rhombohedral Al$_2$MgSe$_4$ (R-3m, no. 166)
functional: r2SCAN+D3(BJ)
ΔE$_f$: -1.14 eV atom⁻¹

NbMo (Pm-3m)
functional: PET-OMAD-S (machine-learned potential)
remark: without LO-TO splitting
ω$_{max}$(Γ): 246 cm^-1

Ta2SnSe4 (Imm2), +2.4% biaxial strain in the (100) plane
functional: DFT-r2SCAN
longest Sn–neighbour distance in the first coordination sphere: 3.432 Å
ε$_⊥$ (normal to the (100) plane): -0.698 %

C2H7N3S2 (P-1)
functional: rVV10
arithmetic mean of the Voigt and Reuss shear moduli: 10.60 GPa
aggregate Young's modulus Y (VRH): 27.70 GPa
polycrystalline Poisson's ratio ν (Hill average): 0.306

orthorhombic ClScTe (Pmmn, no. 59)
functional: DFT (LDA)
atomic volume: 26.5 A^3/atom

rhombohedral Bi$_2$ITe (R-3m, no. 166), -1.6% biaxial strain in the (0001) plane
functional: rev-vdW-DF2
E(ε) − E(0): 2.679 meV atom⁻¹
mean biaxial stress (tension positive): -0.735 GPa

hexagonal Ag$_2$CoNi (P-6m2, no. 187)
functional: DFT (LDA)
total magnetic moment per atom: 0.50 μB per atom

tetragonal GaNbZr (I4/mmm, no. 139), +2% uniaxial strain along [110]
functional: PET-OMAD-S (machine-learned potential)
atomic volume: 18.7 A^3/atom

tetragonal Pt$_4$RuZn (P4/mmm, no. 123)
functional: DFT-HSE06
computed bandgap: 0.00 eV

tetragonal Br$_4$Cs$_2$I$_2$Sn (I4/mmm, no. 139)
functional: DFT-r2SCAN
arithmetic mean of the Voigt and Reuss shear moduli: 5.86 GPa
aggregate Young's modulus Y (VRH): 14.89 GPa
elastic stiffness constant C$_{11}$: 18.75 GPa
elastic stiffness constant C$_{12}$: 5.08 GPa
elastic stiffness constant C$_{13}$: 8.61 GPa

monoclinic K$_2$NbO$_6$Ta (Cm, no. 8), +2% uniaxial strain along [001], other dimensions held
functional: r2SCAN+D3(BJ)-ATM
ε$_∞$ (isotropic average): 4.751
static refractive index n(0) averaged over directions: 2.180
lab value: KTa0.5Nb0.5O3 (alloy): refractive index = 2.275 (film, at 488 nm)

rhombohedral B$_2$CoO$_6$Pb (R-3, no. 148)
functional: PET-OMat-S (machine-learned potential)
atomic volume: 10.6 A^3/atom

trigonal CNVW (P3m1, no. 156)
functional: DFT-PBEsol
ΔE$_f$: -0.49 eV atom⁻¹

Ba3Bi2P4 (C2/c)
functional: DFT-HSE06
computed minimum direct energy gap: 1.179 eV

orthorhombic BeCd$_3$S$_3$Te (Amm2, no. 38)
functional: DFT-HSE06
computed minimum direct energy gap: 2.021 eV
median ħω of optical transitions: 6.632 eV

TePCl (P3m1)
functional: MACE-MPA-0+D3(BJ) (machine-learned potential)
atomic volume: 25.8 A^3/atom

tetragonal CCr$_2$PtW (P4/mmm, no. 123)
functional: MACE-MPA-0 (machine-learned potential)
bulk elastic modulus: 275 GPa

GaAl7P2As6 (Pm)
functional: M06-2X
computed bandgap: 4.17 eV

CoPd2PtTe6 (R-3), at 2 GPa
functional: HSE12s
computed bandgap: 0.00 eV

Hf3NbO8 (Cmmm)
functional: DFT-r2SCAN
cell length a: 7.140 Å
b: 10.06 Å
cell length c: 3.563 Å
ρ$_{calc}$: 9.813 g/cm3
average nearest-neighbor distance: 2.174 Å
shortest Nb–X distance (X in the first shell): 2.166 Å

monoclinic C$_{18}$H$_{16}$Se$_2$ (P2$_1$/c, no. 14)
functional: SevenNet-l3i5+D3(BJ) (machine-learned potential)
ΔE$_f$: -0.03 eV atom⁻¹

tetragonal CoIrNb$_2$Ni$_8$ (P-4m2, no. 115), +1.6% uniaxial strain along [100], other dimensions held
functional: PET-OMat-S (machine-learned potential)
E(ε) − E(0): 3.459 meV atom⁻¹
uniaxial stress (tension positive): 5.578 GPa

monoclinic disilver carbonate, -0.75% uniaxial strain along [100]
functional: LAK
electron band mass: 0.66 m_0

rhombohedral Ni$_2$PdSi$_4$ (R-3m, no. 166)
functional: DFT-PBEsol
ΔE$_f$: -0.51 eV atom⁻¹

monoclinic AsIn$_4$P$_3$Sr$_4$ (Pm, no. 6)
functional: SG4
remark: doubtful: it includes the strain energy of another functional's geometry
ΔE$_f$: -0.70 eV atom⁻¹

trigonal Be$_3$Hg$_5$S$_7$Se (P3m1, no. 156)
functional: DFT-HSE06
computed bandgap: 0.20 eV

monoclinic Cu$_2$GeO$_6$Sn$_3$ (Cm, no. 8)
functional: MACE-MPA-0 (machine-learned potential)
bulk elastic modulus: 86 GPa

CrPd5Cu2 (I4/mmm), on the lattice of CrNi5Cu2
functional: DFT-PBEsol
bulk elastic modulus: 568 GPa

orthorhombic B$_4$CrFe$_2$Mg (Pmmm, no. 47)
functional: SevenNet-0 (machine-learned potential)
ΔE$_f$: -0.43 eV atom⁻¹

Y3In3Se2S4 (P1)
functional: PBE0
computed bandgap: 1.86 eV

rhombohedral CdPb$_3$S$_3$Se (R3m, no. 160)
functional: PET-OMAD-S (machine-learned potential)
arithmetic mean of the Voigt and Reuss shear moduli: 24.29 GPa
aggregate Young's modulus Y (VRH): 63.83 GPa
elastic stiffness constant C$_{11}$: 81.63 GPa
elastic stiffness constant C$_{12}$: 43.32 GPa
elastic stiffness constant C$_{13}$: 44.70 GPa
elastic stiffness constant C$_{33}$: 86.76 GPa

hexagonal HgNiSn$_2$U$_2$ (P-6m2, no. 187)
functional: PET-OMat-S (machine-learned potential)
ΔE$_f$: -0.01 eV atom⁻¹